Computed values

transition-state theory on optB88-vdW//r2SCAN+rVV10 (no better than guessing on published processes) predicts that the initial uptake of pentakis(dimethylamido)tantalum with no inhibitor on bare Cu(111) versus amorphous Al2O3 with 7.2 OH per nm² (precursor at 10 Pa) (remark: r2SCAN+rVV10 missed its lab check on sticking probabilities; first steps on ideal surfaces, not a film's selectivity; one patch of a glass that a learned potential made; the slab has a lower form; this approach missed its lab check on selectivity; uptake on Cu(111) may be too high) has a log10 of the Cu(111)/Al₂O₃ uptake rate ratio at 150 °C of 0.0, a log10 of the Cu(111)/Al₂O₃ uptake rate ratio at 250 °C of -0.1 and a log10 of the Cu(111)/Al₂O₃ uptake rate ratio at 350 °C of -0.5.